## Zn3In (Cmcm), (010) facet, 12.6 Å thick film
HSE12 results
work function Φ: 4.1 eV

## YFe4Sn6, (001)-cut slab, film thickness ~9 Å, plane indexed on the ordered lattice, Ge replacing the outermost Sn atoms
AM05 results
work function Φ: 4.6 eV

## V2CrS6 (C2/m), freestanding sheet, 1-layer slab
GAM results
work function Φ: 5.8 eV

## Y3Ni2CuAl3, (10-10)-cut slab, film thickness ~12 Å, plane indexed on the ordered lattice, Sc replacing the outermost Y atoms
DFT (PBEsol) results
work function Φ: 3.5 eV

## WPtAu (P4/nmm), (101) facet, 8.1 Å thick film
DFT (r2SCAN) results
work function Φ: 5.1 eV

## Ta4RhCo (P4/mcc), (101) facet, 5.8 Å thick film
hybrid DFT (HSE06) results
work function Φ: 4.2 eV

## Sr2Ag2In (C2/c), (010) facet, 12.2 Å thick film
DFT (r2SCAN) results
work function Φ: 2.9 eV

## Ti4O5 (I4/m), (001) facet, 6.2 Å thick film
DFT (r2SCAN) results
work function Φ: 1.9 eV